HfRuPdGa (I-4m2) was studied in PET-OMat-S (machine-learned potential), where its lowest zone-centre optic mode frequency (negative when imaginary) equals 123.3 1/cm.

Within PET-MAD-S 1.6+D3(BJ) (machine-learned potential), CsSnGaF6 (P1) (-2.4% uniaxial strain along [001]) (remark: doubtful: this method may have relaxed the cell to another structure than the given one) is found to have a lowest zone-centre optic mode frequency (negative when imaginary) of 37.22 1/cm.

Within DFT-PBEsol, Pb2Sn2S3Se (R-3m) (-1.5% uniaxial strain along [0001]) is found to have a lowest zone-centre optic mode frequency (negative when imaginary) of 38.25 1/cm.

VLaBa2O6 (Fm-3m) was studied in DFT-PBEsol, where its lowest zone-centre optic mode frequency (negative when imaginary) equals -112.8 1/cm.